Calculated properties

crystal & space group & case & functional & remark & result \\
\hline
hexagonal CuNaCs$_{3}$SiAs$_{3}$ & P$\bar{6}$, hexagonal & - & r²SCAN & - & calculated Kane parameter E$_{p}$ for the transition across the lowest direct bandgap 0.00 eV \\
orthorhombic Cu$_{3}$Li$_{3}$SeS$_{2}$ & Cmcm, orthorhombic & - & r²SCAN+rVV10 & - & calculated Kane parameter E$_{p}$ for the transition across the lowest direct bandgap 3.99 eV \\
tetragonal AlCuGeSiAs$_{4}$ & I$\bar{4}$, tetragonal & gap: HSE06, wavelength: 193, thickness: 500 & r²SCAN & - & calculated Kane parameter E$_{p}$ for the transition across the lowest direct bandgap 8.10 eV \\
monoclinic Ge$_{2}$SiH$_{2}$SeCl$_{2}$ & P2$_{1}$/c, monoclinic & - & r²SCAN & - & calculated Kane parameter E$_{p}$ for the transition across the lowest direct bandgap 6.89 eV \\
rutile titanium dioxide & - & - & r²SCAN & - & calculated Kane parameter E$_{p}$ for the transition across the lowest direct bandgap 0.00 eV \\
γ-GaSe & R3m & - & r²SCAN & - & calculated Kane parameter E$_{p}$ for the transition across the lowest direct bandgap 3.10 eV \\
monoclinic KHI$_{2}$ & P2$_{1}$/c, monoclinic & gap: HSE06, wavelength: 589, thickness: 500 & r²SCAN & - & calculated Kane parameter E$_{p}$ for the transition across the lowest direct bandgap 4.03 eV \\
orthorhombic CuSmO$_{3}$ & Pnma, orthorhombic & - & r²SCAN+U & 4f levels left out & calculated Kane parameter E$_{p}$ for the transition across the lowest direct bandgap 0.00 eV; calculated blueshift of the optical absorption onset from the electronic band gap 0.30 eV; Δn at 589 nm 1.014; n(589 nm) 2.68 \\